Calculated properties

We ran hybrid DFT (HSE06) on trigonal silver zirconium titanium sulfide Ag2ZrTi2S6 (P-31m, trigonal) and found that its calculated direct gap Eg^dir is 0.95 eV.

When tetragonal La2Au3Ga4Al intermetallic (P-4m2, tetragonal) is calculated with DFT (r2SCAN), the real part of the relative permittivity at 633 nm is -1.3 and the ε″(633 nm) is 21.

We ran hybrid DFT (HSE06) on triclinic Mg3Mn5O16B4 (P1, triclinic) and found that its max. abs. magnetic moment per Mn atom (within atomic spheres) is 4.12 Bohr magnetons.

We ran r2SCAN+rVV10 on tetragonal copper gold aluminum telluride CuAu2AlTe4 (I-42m, tetragonal) and found that its mean atomic volume is 28.2 Å3/atom.